DFT results

La2PdCu3 (Fmmm), neutral Pd-on-La antisite (next to 8 Cu and 4 Pd), 36-atom cell; DFT-HSE06; average DOS within approximately ±0.4 eV of the Fermi level 0.471 states/eV per atom
Ti6C2N (P42/mnm), (1 0 0) face, 7.4 Å thick layer; DFT (LDA); average DOS within approximately ±0.2 eV of the Fermi level 0.874 states/eV per atom
Sc2Zr2N3, (001)-cut slab, around 11 Å in thickness, indices relative to the ordered structure's axes, outermost Zr exchanged for Sn; DFT-r2SCAN; WF 3.22 eV
MgHfSb (P4/nmm); r²SCAN-L; average volume per atom 22.6 A^3/atom
KGeTe3 (P-1); DFT (LDA); computed smallest direct gap 0.845 eV
Pt3Cu2Al3 (P4mm), H_i[0] defect, 32-atom supercell, elemental reference states; DFT-HSE06 (remark: doubtful: it includes the strain energy of another functional's geometry); defect formation enthalpy ΔHf 0.43 eV
Rb2PdO2 (Cmc21), (0 1 0) face, 22.3 Å thick layer; r²SCAN+D3(BJ); electron affinity (EA) 1.27 eV
Ti2TeSe6 (C2/m); SevenNet-0+D3(BJ) (machine-learned potential) (remark: without LO-TO splitting); highest phonon wavenumber at q = 0 (without LO–TO splitting) 275 cm⁻¹
HfZrMoN3 (P63mc); DFT-r2SCAN; length of lattice vector a 3.048 Å; c 16.64 Å
Ti5Pd (Cmmm), W_Ti defect (site 3 of 3), 5% W substitution; DFT-r2SCAN; length of lattice vector a 4.464 Å; cell parameter along the b axis 13.74 Å; c 3.204 Å; ⟨dNN⟩ (dopant site, 14-fold coordination) 2.940 Å; relative variation of the volume per atom -0.559 %
CuMoO4 (Cmcm), (1 1 0) face, 9.6 Å thick layer; MGGAC; electron affinity (EA) 5.26 eV
Ag3In2GaSe6 (C2), V_Se[0] defect (site 3 of 6), supercell of 24 atoms; M05-2X; computed maximum gap around the Fermi energy 3.967 eV; computed HOMO-LUMO gap 3.967 eV
Ba2GeTe5 (Cm), Te_i[0] defect, supercell of 32 atoms; DFT-PBEsol; average DOS within approximately ±0.4 eV of the Fermi level 0.217 states/eV per atom
Zn2BiSbO6 (R-3), F_O defect, substitution level 1/18; r²SCAN+D3(BJ); computed maximum gap around the Fermi energy 1.736 eV; computed HOMO-LUMO gap 0.000 eV
Pb2O3 (R-3), Ge substituting for Pb (6-fold site), 1 in 16; DFT-HSE06; computed maximum gap around the Fermi energy 2.157 eV; computed HOMO-LUMO gap 2.157 eV
RhHg2 (P4/mmm), Mg_Hg defect, substitution level 1/16; DFT-HSE06; ΔE_sub -0.75 eV
Cs2WOBrCl4 (I4mm); PET-MAD-S 1.6 (machine-learned potential); average volume per atom 31.1 A^3/atom
Ba3MnSb2O9 (P-3m1), Sn_Sb defect, substitution level 1/4; DFT-r2SCAN; average DOS within approximately ±0.4 eV of the Fermi level 0.105 states/eV per atom; spin polarization near the Fermi level 91.04 %; total spin moment per cell 8.964 Bohr magnetons; highest spin magnetic moment among all atomic sites 4.291 Bohr magnetons
Zr2ZnIn (P4/mmm); DFT (LDA); average DOS within approximately ±0.2 eV of the Fermi level 0.912 states/eV per atom; mean Fermi velocity ⟨vF⟩ 2.749 10⁵ m/s
CuInTe2 (I-42d), Bi_Te defect, 25% Bi substitution; DFT-r2SCAN; length of lattice vector a 6.247 Å; c 12.62 Å; ⟨dNN⟩ (dopant site, 4-fold coordination) 2.763 Å; relative variation of the volume per atom 1.453 %
Hf2CrB6 (P6/mmm); DFT-PBEsol; elastic modulus C13 120.2 GPa; elastic modulus C33 437.3 GPa; elastic modulus C44 222.0 GPa; highest spin magnetic moment among all atomic sites 1.789 Bohr magnetons; polycrystalline Poisson's ratio ν (Hill average) 0.155; polycrystalline longitudinal elastic wave velocity vl 7.617 km s⁻¹
ZrTiCu, (110) film, about 9 Å thick, with Au for the outermost Cu; DFT-r2SCAN; average DOS within approximately ±0.2 eV of the Fermi level 0.739 states/eV per atom; spin polarization near the Fermi level 15.29 %; highest spin magnetic moment among all atomic sites 0.987 Bohr magnetons
Li2AgAsSeS3 (Cm); DFT-PBEsol; orientationally averaged effective hole mass (harmonic average) 1.345 m_e; polycrystalline shear modulus in the Voigt-Reuss-Hill approximation 12.49 GPa; E_VRH 33.90 GPa; max. Γ phonon freq. (computed cell) 416.6 cm⁻¹; Li2AgAsS4–Li2AgAsSe4 mixing energy (I-42m endmembers as reference) 0.961 meV per atom; polycrystalline Poisson's ratio ν (Hill average) 0.357
Li2MgGeTe4 (I-4), V_Li[0] defect (site 2 of 2), supercell of 32 atoms; AM05; computed maximum gap around the Fermi energy 1.105 eV; computed HOMO-LUMO gap 0.000 eV